crystal  system  functional  remark  Bader charge of the C solute [e]
interstitial C at the coincidence interface of Si-terminated CoSi2(111) with N-terminated wurtzite AlN(000-1)  most stable site, one solute atom per 1.10 nm², matched at 9:13 surface cells, rotated by 13.9°, AlN strained by 0.7% and 0.7%  DFT (r2SCAN)  an idealized interface, with no sites tried inside the AlN  -2.72